{"formula": "AuAl2", "sg": "Fm-3m", "case": "dissolved Ga, rich limits set by the pure elements or spontaneous vacancies, ignoring other compounds", "xc": "optB86b-vdW on r2SCAN geometries", "remark": "the same calculation in r2SCAN missed its lab check", "equilibrium activation energy for diffusion by the Al vacancy mechanism, relative to its most stable site (Au-rich limit) [eV]": 1.91, "equilibrium activation energy Q for diffusion via Al vacancies in the Al-rich limit, measured from its lowest-energy site [eV]": 2.88}
{"formula": "OsAl", "sg": "Pm-3m", "case": "dissolved K, rich limits set by the pure elements or spontaneous vacancies, ignoring other compounds", "xc": "RPBE on r2SCAN geometries", "remark": "the same calculation in r2SCAN missed its lab check", "equilibrium activation energy for diffusion by the Al vacancy mechanism, relative to its most stable site (Os-rich limit) [eV]": 6.31, "equilibrium activation energy Q for diffusion via Al vacancies in the Al-rich limit, measured from its lowest-energy site [eV]": 8.48}